Computed values

r2SCAN+rVV10 gives Ba2ZnSnS5 in Cmc21 (at 600 K) a median phonon mean free path for heat conduction of 15 nm, a median speed of heat-carrying phonons of 2.0 km/s and a median phonon lifetime (heat-carrying modes) of 5.8 ps.
r2SCAN meta-GGA gives triclinic IrBiAc2O8 in P-1 (at T = 300 K) a median phonon mean free path for heat conduction of 47 nm, a median speed of heat-carrying phonons of 2.3 km/s and a median phonon lifetime (heat-carrying modes) of 20 ps.
r2SCAN meta-GGA predicts that rhombohedral GaAlB2O6 in R-3 (at T = 300 K) has a median phonon mean free path for heat conduction of 55 nm, a median speed of heat-carrying phonons of 5.0 km/s and a median phonon lifetime (heat-carrying modes) of 9.7 ps.
r2SCAN+U gives LiSrFeF6 in P21/c (at 300 K) a median phonon mean free path for heat conduction of 14 nm, a median speed of heat-carrying phonons of 2.8 km/s and a median phonon lifetime (heat-carrying modes) of 4.4 ps.